PBEsol gives the band of the skeletal bend at CH bonded to two C and Si (mixed with the skeletal bend at CH bonded to two C; the higher in wavenumber of 2 such; one mode per cell) at the reacting site after the step Si-H* + CoCp2 → Si-C5H5* + CoH(C5H5) on Si(100)-(2×1), with one H on each dimer atom (1.2 nm² cell) (remark: not checked against measurements; the product may have lower forms) an out-of-plane IR intensity per cell of 0.1 km/mol.
HSE06-D3(BJ) gives the band of the Si-O stretch of OH bonded to Si (mixed with the motion of the slab's own bonds; one mode per cell) at the reacting site before the step O-HfCl3* + H2Se → O-HfCl2(SeH)* + HCl (earlier: HfCl4 binds at O-H and loses Cl as HCl) on OH-terminated α-cristobalite SiO2(101) with 4.9 single Si-OH groups per nm² (1.6 nm² supercell) (remark: not checked against measurements) an out-of-plane IR intensity per cell of 10 km/mol.
rev-vdW-DF2 gives the band of the bend of CH bonded to two C and two Mo (the 7th highest in wavenumber of 7 such; 3 modes per cell) at the reacting site before the step C5H5* → C5H4* + H* (earlier: Cp is adsorbed alone) on clean Mo(110) (1.1 nm² supercell) (remark: not checked against measurements) an out-of-plane IR intensity per cell of 4.4 km/mol.